We ran r²SCAN on an In atom (with a share of the trapped electrons; neighbours O at 2.09 and 2.35 Å; nearest metal Zn at 2.77 Å; 1.39 Å from the defect) at an O vacancy (charge 0; the missing O was bonded to 2 In and 2 Zn; nearest metals In at 1.4 Å, Zn at 1.8 Å, In at 2.4 Å, Zn at 2.8 Å and In at 3.8 Å) in amorphous form of InGaZnO4 (remark: a learned potential made the glass) and found that its number of s electrons gained within the atom's sphere on introducing the defect is 0.34.